DFT results

formula & space group & system & theory & remark & result & lab value \\
\hline
Sn$_2$Li$_2$TeSe$_2$ & R$\bar{3}$m, no. 166 & - & r²SCANh, of the electrons alone, at long wavelengths & - & birefringence 0.655; refractive index 3.546 & - \\
FeCrO3 & R32 & - & r²SCAN+U & - & density 5.20 g/cm³; energy above competing phases 21 meV/atom & FeCrO3 (R-3c): density 5 g/cm³ \\
ScMgAu2 & P4/mmm & - & DFT (r2SCAN) & - & formation energy -0.75 eV per atom & - \\
La-Sc-Ni-Bi compound LaScNi$_2$Bi$_2$ & P$\bar{4}$m2, no. 115 & temperature: 300, bands: hse06, doping: 20 & Boltzmann transport at a constant relaxation time (r²SCAN's bands fitted to HSE06's, with spin-orbit coupling) & - & Seebeck coefficient with 10²⁰ electrons per cm³ at 300 K from the bands alone -199 μV/K; conductivity mass with 10²⁰ electrons per cm³ at 300 K 0.57 mₑ; complexity factor with 10²⁰ electrons per cm³ at 300 K 6.8; peak power factor with electrons at 300 K for 10 fs 20.9 μW/(cm K²); peak power factor with electrons at 300 K for 10 fs along the best axis 21.7 μW/(cm K²); ratio of the best axis's peak power factor with electrons at 300 K to the worst axis's at that doping 1.1 & - \\
Cs$_3$SbTe$_4$ & Pnma, no. 62 & - & hybrid DFT (HSE06) & - & calculated least direct gap 1.52 eV & - \\
cesium tin chloride (Cs$_2$SnCl$_4$) & I4/mmm, no. 139 & - & r²SCAN+rVV10 & - & bulk modulus 21 GPa & - \\
barium bismuth aluminum oxide (Ba$_2$BiAlO$_6$) & Fm$\bar{3}$m, no. 225 & start: HSE06, carriers: electrons & G0W0 from HSE06, with spin-orbit coupling where it matters, averaged at 300 K, over all directions & - & mean electron mass by G0W0 0.21 mₑ & - \\
Hf$_3$C$_2$N & P$\bar{3}$m1, no. 164 & - & r²SCAN, for the best-conducting or the mean polarisation & above a zero of ε1 at 1.86 eV that is too damped to count & energy of the lowest plasmon for the best-conducting or the mean polarisation 17.71 eV & - \\
HgAl₂GeAs₄ & I-42m, No. 121 & temperature: 300, grain: 50 & Boltzmann equation in PET-MAD, on a structure that the potential relaxed and DFT didn't & - & mean lattice thermal conductivity in grains of 50 nm at 300 K by the Boltzmann equation in a learned potential 3.12 W/(m K) & - \\
AgBa$_{3}$BrF$_{3}$H & Imm2 & - & DFT (r2SCAN) & - & volume 23.9 Å³ per atom & - \\
vanadium cobalt germanide (VCoGe) & Pnma, no. 62 & - & DFT (r2SCAN) & - & formation energy -0.28 eV per atom & - \\
barium tantalum oxide (BaTa$_2$O$_6$) & P4/mmm, no. 123 & - & hybrid DFT (HSE06) & - & calculated band gap 3.66 eV & BaTa2O6 (orthorhombic): band gap 4.1 eV \\
(110)-oriented cubic InN surface & - & - & DFT (r2SCAN) & - & surface energy 1.53 J/m² & - \\
zinc nickel oxide (ZnNi$_2$O$_4$) & I4$_1$/amd, no. 141 & - & r²SCAN+U & - & bulk modulus 182 GPa & - \\
ScAgCd & I4mm & - & r²SCAN+rVV10 & - & spin polarisation of the current, negative for the minority spin 0.00 %; root-mean-square Fermi velocity 4.31 10⁵ m/s; lowest plasma frequency of any direction 2.27 eV; resistivity times mean free path 27.7 10⁻¹⁶ Ω m²; resistivity times mean free path, along the best axis 24.2 10⁻¹⁶ Ω m²; resistivity times mean free path, along the worst axis 39.1 10⁻¹⁶ Ω m² & - \\
delafossite CuRhO2 & R-3m & temperature: 300 & r²SCAN+U & - & lattice thermal conductivity along c at 300 K by the Boltzmann equation in r2SCAN+U 67.25 W/(m K) & - \\